[BEEF-vdW] Sr2CaBN3 [#123]: ΔEf = -1.01 eV/atom
[r2SCAN+D3(BJ)-ATM] RbScS2O8 [#164]: ΔEf = -2.25 eV/atom
[DFT-PBEsol] Ca4AsBiO [#107]: ΔEf = -1.67 eV/atom
[PET-OMAD-S (machine-learned potential)] Li2MgSiSe3S [#1]: ΔEf = -1.02 eV/atom
[SCAN] Pb2SSe [#141]: ΔEf = -0.61 eV/atom
[DFT-PBEsol] YAgAl [#189]: ΔEf = -0.46 eV/atom
[DFT-PBEsol] LiMgGaO3 [#44]: ΔEf = -2.31 eV/atom
[DFT (r2SCAN)] Hg3MgS2Se2 [Cmm2]: ΔEf = -0.56 eV/atom
[vdW-DF3-opt1] HgZnS2 [#156]: ΔEf = -0.51 eV/atom
[MACE-MPA-0 (machine-learned potential)] ScAg5 [#123]: ΔEf = -0.11 eV/atom
[TM] Be2SeTe [#122]: ΔEf = -0.54 eV/atom
[PET-MAD-S 1.6 (machine-learned potential)] Sb4SSe5 [#12]: ΔEf = -0.21 eV/atom
[DFT-PBEsol] CsLaIn2I6 [#146]: ΔEf = -1.24 eV/atom
[HSE06+D3(BJ)] La3YTeSe3At4 [#8]: ΔEf = -1.92 eV/atom
[TM] KRb3AuICl2 [#6]: ΔEf = -1.42 eV/atom
[DFT-PBEsol] NaLi2AcP2 [#164]: ΔEf = -0.91 eV/atom
[RPA@r2SCAN] Ti2GaB6 [R-3m]: ΔEf = -0.49 eV/atom
[RPA@r2SCAN] SiGeO4 [#30]: ΔEf = -2.35 eV/atom
[DFT (LDA)] Sc2ZnGeO6 [#146]: ΔEf = -2.86 eV/atom
[DFT-PBEsol] BaCuGe [P-6m2]: ΔEf = -0.37 eV/atom
[PET-OMat-S (machine-learned potential)] RuCu2Ag [#216]: ΔEf = 0.50 eV/atom
[DFT (LDA)] MgCd3Hg2Te6 [#156]: ΔEf = -0.36 eV/atom
[DFT-PBEsol] PdPtSe2 [#47]: ΔEf = -0.27 eV/atom
[DFT (r2SCAN)] YAuGe [#186]: ΔEf = -0.93 eV/atom
[DFT-PBEsol] MgZn7S4O4 [#8]: ΔEf = -1.19 eV/atom
[DFT-PBEsol] RbKS [F-43m]: ΔEf = -1.06 eV/atom
[DFT (r2SCAN)] ZnCd3S2Te2 [#42]: ΔEf = -0.67 eV/atom
[PET-MAD-S 1.6 (machine-learned potential)] Au2CdSiS3Te [#8]: ΔEf = -0.35 eV/atom
[PBEsol+D3(BJ)] Mg2HgSTe2 [Imm2]: ΔEf = -0.65 eV/atom
[optB88-vdW] InGa2AlSb4 [#12] (remark: doubtful: it includes the strain energy of another functional's geometry): ΔEf = 0.06 eV/atom
[SG4] LaLuAg2Cu2Zn6 [Imm2]: ΔEf = -0.25 eV/atom
[PET-OMAD-S (machine-learned potential)] MgPtCuSn [#216]: ΔEf = -0.40 eV/atom